Calculated properties

transition state for diffusion of H into the stepped Rh(211) surface, adsorbed H at 15.5 nm⁻² (11/cell), least-bound atom only, rest left on the surface, connecting its best site in the top 2.15 Å with its best site 2.15–4.3 Å into the slab | rev-vdW-DF2 | H vibrational frequency (lower of two transverse modes, frozen lattice) 1566 cm^-1 | higher frequency of the two H modes orthogonal to the reaction coordinate in a rigid host 1579 cm^-1